Computed values

According to r2SCAN, V4W [R-3m] has a lowest ω_opt(Γ) (< 0 if imaginary) of 184.7 cm^-1.

According to HSEsol, Mg2YSi2 [P4/mmm] ((001) biaxial strain, ε = -1.6%) has a lowest ω_opt(Γ) (< 0 if imaginary) of 161.5 cm^-1.

According to rVV10, SiCl4 (silicon tetrachloride) [C2/c] (at 3 gigapascals) has a lowest ω_opt(Γ) (< 0 if imaginary) of 66.00 cm^-1.

At the HISS level, Y2Ru2Ga [Immm] shows a lowest ω_opt(Γ) (< 0 if imaginary) of 102.6 cm^-1.